## orthorhombic Ti2NbMoAl12 in Pmmm, #47, (100) plane strained biaxially by -1%
PW91 results
density of states within about 0.4 eV of the Fermi energy: 0.303 states/eV per atom

## trigonal W2Sn2SeTe7 in P3m1, #156
PW91 results
density of states within about 0.4 eV of the Fermi energy: 0.407 states/eV per atom